DFT results

| Formula | Case | Theory | Remark | Binding energy Eb of the molybdenum 3d5/2 level with respect to the Fermi energy after calibration to one experimental line [eV] | Mo 3d5/2 CLS relative to the substrate component [eV] |
|---|---|---|---|---|---|
| Mo(110), with half a layer of O in threefold hollows (2×1) | surface Mo atom (bonded to 2 O and 10 Mo, and to O and C of the adsorbate; 1.0 Å below the adsorbate-free surface's top heavy atom) beside intact adsorbed Mo(CO)6, coverage 0.89 per nm² | PBEsol ΔSCF on r²SCAN+rVV10 geometries | its lab check passed, but had no case like this; at best metastable, as a reacted form is lower | 228.35 | 0.45 |